Calculated properties

r2SCAN+U+rVV10 shifted to the HSE06 gap gives trigonal CaPbMnBr6 (space group P-31c, no. 163) a direct absorption edge (α = 1 μm⁻¹) of 4.17 eV, a calculated offset of the absorption onset above the band gap of 0.09 eV, a direct absorption edge (α = 10 μm⁻¹) of 4.39 eV, an absorption coefficient at 589 nm from direct transitions of 0.00 per μm and an ideal solar cell efficiency for a 0.5 μm thick absorber with direct absorption only of 0.0 %. r2SCAN+rVV10 shifted to the HSE06 gap predicts that monoclinic C20H12N6O2 (space group P2_1/c, no. 14) has a direct absorption edge (α = 1 μm⁻¹) of 3.13 eV, a calculated offset of the absorption onset above the band gap of 0.01 eV, a direct absorption edge (α = 10 μm⁻¹) of 3.16 eV, an absorption coefficient at 589 nm from direct transitions of 0.00 per μm and an ideal solar cell efficiency for a 0.5 μm thick absorber with direct absorption only of 3.2 %. r2SCAN shifted to the HSE06 gap predicts that orthorhombic aluminum vanadate (AlVO4) (space group Cmcm, no. 63) has a direct absorption edge (α = 1 μm⁻¹) of 4.77 eV, a calculated offset of the absorption onset above the band gap of 0.02 eV, a direct absorption edge (α = 10 μm⁻¹) of 5.10 eV, an absorption coefficient at 589 nm from direct transitions of 0.00 per μm and an ideal solar cell efficiency for a 0.5 μm thick absorber with direct absorption only of 0.0 %. r2SCAN shifted to the HSE06 gap predicts that tetragonal KLiMnSe2 (space group I-4m2, no. 119) has a direct absorption edge (α = 1 μm⁻¹) of 3.39 eV, a calculated offset of the absorption onset above the band gap of 0.39 eV, a direct absorption edge (α = 10 μm⁻¹) of 3.73 eV, an absorption coefficient at 589 nm from direct transitions of 0.00 per μm and an ideal solar cell efficiency for a 0.5 μm thick absorber with direct absorption only of 1.4 %. r2SCAN+U shifted to the HSE06 gap gives monoclinic Ba5SrLa2Fe4O15 (space group Cc, no. 9) a direct absorption edge (α = 1 μm⁻¹) of 4.07 eV, a calculated offset of the absorption onset above the band gap of 0.18 eV, a direct absorption edge (α = 10 μm⁻¹) of 4.88 eV, an absorption coefficient at 589 nm from direct transitions of 0.00 per μm and an ideal solar cell efficiency for a 0.5 μm thick absorber with direct absorption only of 0.0 %. r2SCAN+rVV10 shifted to the HSE06 gap predicts that trigonal CaTmInCl6 (space group P-31c, no. 163) (remark: 4f levels left out) has a direct absorption edge (α = 1 μm⁻¹) of 4.76 eV, a calculated offset of the absorption onset above the band gap of 0.20 eV, a direct absorption edge (α = 10 μm⁻¹) of 4.87 eV, an absorption coefficient at 589 nm from direct transitions of 0.00 per μm and an ideal solar cell efficiency for a 0.5 μm thick absorber with direct absorption only of 0.0 %. r2SCAN+rVV10 shifted to the HSE06 gap predicts that monoclinic RbLiTlCl3 (space group P2_1/m, no. 11) has a direct absorption edge (α = 1 μm⁻¹) of 5.07 eV, a calculated offset of the absorption onset above the band gap of 0.34 eV, a direct absorption edge (α = 10 μm⁻¹) of 5.22 eV, an absorption coefficient at 589 nm from direct transitions of 0.00 per μm and an ideal solar cell efficiency for a 0.5 μm thick absorber with direct absorption only of 0.0 %. r2SCAN+rVV10 shifted to the HSE06 gap gives triclinic C4H12B10O4 (space group P-1, no. 2) a direct absorption edge (α = 1 μm⁻¹) of 6.56 eV, a calculated offset of the absorption onset above the band gap of 0.40 eV, a direct absorption edge (α = 10 μm⁻¹) of 7.00 eV, an absorption coefficient at 589 nm from direct transitions of 0.00 per μm and an ideal solar cell efficiency for a 0.5 μm thick absorber with direct absorption only of 0.0 %.